r²SCAN+rVV10 run on monoclinic Ba₂TiS₄ in P2₁/c, No. 14 finished: hole eff. mass (b direction) = 1.9 mₑ, hole eff. mass (2° from a) = 2.4 mₑ, hole mass 2° off the ab-plane normal = 37 mₑ
r²SCAN+rVV10 run on monoclinic RbLiNpSe₃ in P2₁/m, No. 11 finished: hole eff. mass (b direction) = 1.5 mₑ, mh* along [101] = 1.9 mₑ
r²SCAN run on monoclinic SrC₂ finished: hole mass 7° off the ab-plane normal = 2.7 mₑ, hole eff. mass (b direction) = 3.8 mₑ, hole eff. mass (7° from a) = 11 mₑ
r²SCAN run on orthorhombic Tb₂TiO₅ finished: hole eff. mass (b direction) = 1.5 mₑ, hole mass parallel to the c-axis = 1.5 mₑ
r²SCAN+rVV10 run on tetragonal PbZnCl₄ in I4₁/amd, No. 141 finished: ab-plane hole mass = 0.77 mₑ, hole mass parallel to the c-axis = 5.1 mₑ
r²SCAN run on monoclinic YCd₄O(BO₃)₃ in Cm, No. 8 finished: hole eff. mass (b direction) = 2.1 mₑ, hole mass 28° off the ab-plane normal = 2.4 mₑ, hole effective mass along a direction 6° from [101̄] = 12 mₑ
r²SCAN+rVV10 run on monoclinic Rb₃La₂ErSe₆ in C2/m, No. 12 finished: effective mass of holes in the a direction = 0.73 mₑ, hole eff. mass (b direction) = 0.74 mₑ, hole effective mass mh* normal to the (001) plane = 3.6 mₑ
r²SCAN+rVV10 run on hexagonal W₂MoTe₆ in P6̄m2, No. 187 finished: ab-plane hole mass = 0.54 mₑ, hole mass parallel to the c-axis = 2.5 mₑ